{"compound": "Ni2PdCd4", "space_group": "I4/mmm", "method": "PET-OMat-S (machine-learned potential)", "remark": "doubtful: the cell and its end members may not have kept one structure", "formation energy referenced to the Immm phases of Pd3Cd4 and Ni3Cd4 [meV atom⁻¹]": 3.040}